DFT results

Li<sub>6</sub>Cu<sub>4</sub>Zn<sub>4</sub>BeSi<sub>5</sub>S<sub>20</sub> in I-4 by r2SCAN meta-GGA => shear modulus 31 GPa, Young's modulus 79 GPa
Zr<sub>5</sub>Ge<sub>3</sub>Te in Aea2 by r2SCAN meta-GGA => magnetic moment 0.00 μB per atom
GeSi<sub>11</sub>C<sub>12</sub> in Pm by r2SCAN+rVV10 => density 3.49 g/cm³, energy above competing phases 36 meV/atom, cohesive energy 6.49 eV/atom
Sr<sub>2</sub>Pb<sub>3</sub>O<sub>8</sub> in C2/m by r2SCAN meta-GGA => bulk modulus 94 GPa